DFT results

When potassium copper oxide (K3Cu2O4) [No. 63] is calculated with r2SCAN, the valence-band separation Ev1 − Ev2 within the VBM spin channel is 0.00 eV.
When AgPS2 [R-3] is calculated with r2SCAN, the elastic constant C11 is 72.7 GPa, the elastic constant C12 is 33.1 GPa, the elastic constant C13 is 29.9 GPa, the elastic constant C33 is 28.5 GPa, the elastic constant C44 is 14.1 GPa and the elastic constant C14 is 1.8 GPa.
When AmEuO6VZr [No. 8] is calculated with r²SCAN+U, the oxygen 2p density of states at the Fermi energy per eV per oxygen atom is 0.064.
We ran r²SCAN+rVV10 on rubidium osmium bromide (RbOsBr6) [No. 166] and found that its hull distance is 10 meV per atom, its atomisation energy per atom is 2.97 eV atom⁻¹, its calculated density is 4.98 g/cm^3 and its SOC-corrected formation energy is -0.684 eV atom⁻¹.
We ran r²SCAN+rVV10 on zirconium telluride (Zr3Te2) [No. 139] and found that its incompressibility is 53 GPa.
We ran r²SCAN+U on Ca2ScWO6 [P21/c] and found that its absolute difference between majority- and minority-spin VBM energies is 2.65 eV and its fully spin-polarised energy range at the bottom of the conduction band is 0.35 eV.
When manganese scandium oxide (MnScO3) [No. 185] is calculated with r²SCAN+U, the me* (∥ ab) is 0.88 m₀ and the electron effective mass along c is 7.5 m₀.
When SrIn12Bi6 intermetallic [No. 148] is calculated with r²SCAN+rVV10, the avg. Bader charge (Sr) is 1.32 e, the avg. Bader charge (In) is 0.10 e and the avg. Bader charge (Bi) is -0.42 e.
We ran r2SCAN on Hf2WAu intermetallic [No. 123] and found that its E_form is -0.3 eV atom⁻¹.
We ran r2SCAN on hafnium iron germanide (Hf4Fe7Ge6) [No. 229] and found that its DOS at the Fermi level (SOC included) is 0.45 per eV per atom.
When O6RuSbSr2 [No. 14] is calculated with HSE06, the theoretical minimum vertical gap between the valence and conduction bands is 2.01 eV.
When AuHfNi2Zn3Zr2 [No. 38] is calculated with r2SCAN, the interband imaginary permittivity ε″ at 3 eV is 14 and the interband imaginary permittivity ε″ at 5 eV is 7.9.